Simulation summary

A (110) slab of RhInBi (space group F$\bar{4}$3m, #216) (20.5-Å-thick slab) was studied in HSE12 (remark: doubtful: it includes the strain energy of another functional's geometry), where its surface formation energy equals 0.82 J m-2.
Within PET-OMAD-S (machine-learned potential), a (110) slab of Sc$_5$Ag$_4$In (space group P4/mmm, #123) (4.8-Å-thick slab) is found to have a surface formation energy of 1.14 J m-2.
A (11$\bar{2}$0) slab of Ca$_3$N$_2$ (space group P$\bar{3}$m1, #164) (5.8-Å-thick slab) was studied in HSEsol (remark: doubtful: it includes the strain energy of another functional's geometry), where its surface formation energy equals 1.35 J m-2.
Within r²SCAN, the (001) facet of Y₅AuTe₄ (space group I4/m) (6.1 Å slab) is found to have a surface formation energy of 0.54 J m-2.
A (10$\bar{1}$1) slab of KCaBr$_3$ (space group R$\bar{3}$, #148) (12.5-Å-thick slab) was studied in PBEsol, where its surface formation energy equals 0.23 J m-2.
The (110) surface of Fr5HF4 (space group I4/m) (13.7 Å film) was studied in r²SCAN, where its surface formation energy equals 0.21 J m-2.
Within PBEsol, a (101) slab of NbAu$_2$Zn$_3$ (space group P4/mmm, #123) (11.1-Å-thick slab) is found to have a surface formation energy of 1.44 J m-2.
A (0001) slab of Mg$_3$YCu$_3$ (space group P6$_3$/m, #176) (6.5-Å-thick slab) was studied in PET-MAD-S 1.6 (machine-learned potential), where its surface formation energy equals 1.13 J m-2.
Within mBEEF, a (100) slab of CaNi$_2$Ga$_2$ (space group P4/nmm, #129) (4.1-Å-thick slab) (remark: doubtful: it includes the strain energy of another functional's geometry) is found to have a surface formation energy of 1.06 J m-2.
Within HSE06, the (100) surface of Ni3CuAl2 (space group Cmmm) (3.5 Å film) (remark: doubtful: it includes the strain energy of another functional's geometry) is found to have a surface formation energy of 2.08 J m-2.
A (10$\bar{1}$0) slab of IrAl$_6$Si$_2$ (space group P$\bar{6}$2m, #189) (11.5-Å-thick slab) was studied in HSE06 (remark: doubtful: it includes the strain energy of another functional's geometry), where its surface formation energy equals 0.90 J m-2.
A (100) slab of PbFCl-type CeOCl (4.0-Å-thick slab) was studied in MACE-MPA-0 (machine-learned potential), where its surface formation energy equals 0.38 J m-2.
Within r2SCAN+D3(BJ), a (110) slab of Ag$_2$SnTiS$_4$ (space group Pmn2$_1$, #31) (10.5-Å-thick slab) is found to have a surface formation energy of 0.29 J m-2.
Within MACE-MPA-0 (machine-learned potential), the (100) surface of Zr8N3O2 (space group C2/m) (15.6 Å film) is found to have a surface formation energy of 1.47 J m-2.
A (100) slab of LaPtAuAl$_2$ (space group P4/nmm, #129) (8.7-Å-thick slab) was studied in GAM (remark: doubtful: it includes the strain energy of another functional's geometry), where its surface formation energy equals 1.16 J m-2.
Within PBEsol+SOC, the (11-20) surface of FrKCl2 (space group R-3m) (4.7 Å film) is found to have a surface formation energy of 0.17 J m-2.
A (10$\bar{1}$0) slab of PdSn (space group P6$_3$/mmc, #194) (10.6-Å-thick slab) was studied in PBEsol, where its surface formation energy equals 1.06 J m-2.
A (110) slab of Ru$_2$Al$_3$ (space group I4/mmm, #139) (6.5-Å-thick slab) was studied in r2SCAN+rVV10 (remark: doubtful: it includes the strain energy of another functional's geometry), where its surface formation energy equals 2.45 J m-2.
The (100) surface of SrCa2Zn2 (space group Cmmm) (8.8 Å film) was studied in r²SCAN, where its surface formation energy equals 0.66 J m-2.
Within rev-vdW-DF2, the (010) surface of Au3In2Sn (space group P21/m) (5.8 Å film) (remark: doubtful: it includes the strain energy of another functional's geometry) is found to have a surface formation energy of 0.71 J m-2.
Within LDA, a (001) slab of SrY$_2$Ni$_4$Ga$_2$ (space group C2/m, #12) (7.8-Å-thick slab) (remark: doubtful: it includes the strain energy of another functional's geometry) is found to have a surface formation energy of 1.63 J m-2.
A (11$\bar{2}$0) slab of GeHfO$_3$ (space group R3m, #160) (8.6-Å-thick slab) was studied in r2SCAN+D3(BJ), where its surface formation energy equals 1.07 J m-2.
Within SCAN+rVV10, a (010) slab of InAl$_4$P$_2$As$_3$ (space group Cm, #8) (8.0-Å-thick slab) (remark: doubtful: it includes the strain energy of another functional's geometry) is found to have a surface formation energy of 0.94 J m-2.
Within r²SCAN, the (10-10) surface of rhombohedral Ni3Se2 (space group R32) (5.1 Å film) is found to have a surface formation energy of 0.93 J m-2.
Within LDA, a (110) slab of MgCu$_2$In (space group Fm$\bar{3}$m, #225) (4.4-Å-thick slab) (remark: doubtful: it includes the strain energy of another functional's geometry) is found to have a surface formation energy of 1.13 J m-2.
A (100) slab of NaLi$_2$CrO$_4$ (space group I$\bar{4}$2m, #121) (5.0-Å-thick slab) was studied in PBEsol, where its surface formation energy equals 0.57 J m-2.
A (010) slab of CaP$_4$ (space group P2$_1$/c, #14) (10.3-Å-thick slab) was studied in BLYP (remark: doubtful: it includes the strain energy of another functional's geometry), where its surface formation energy equals 0.62 J m-2.
A (010) slab of Zr$_6$C$_2$O (space group Pnnm, #58) (8.5-Å-thick slab) was studied in r²SCAN, where its surface formation energy equals 2.28 J m-2.
A (001) slab of WTiO$_4$ (space group P2$_1$, #4) (15.2-Å-thick slab) was studied in WC (remark: doubtful: it includes the strain energy of another functional's geometry), where its surface formation energy equals 1.88 J m-2.
A (10$\bar{1}$0) slab of Sc$_3$RhIn$_3$Sn$_2$ (space group P$\bar{6}$2m, #189) (19.0-Å-thick slab) was studied in HSE06 (remark: doubtful: it includes the strain energy of another functional's geometry), where its surface formation energy equals 0.79 J m-2.
Within r²SCAN, the (100) surface of TiNiGeSi (space group Pmn21) (5.8 Å film) is found to have a surface formation energy of 1.29 J m-2.
A (10$\bar{1}$0) slab of InGa$_3$Al$_2$N$_6$ (space group P31m, #157) (9.6-Å-thick slab) was studied in r2SCAN+rVV10, where its surface formation energy equals 2.37 J m-2.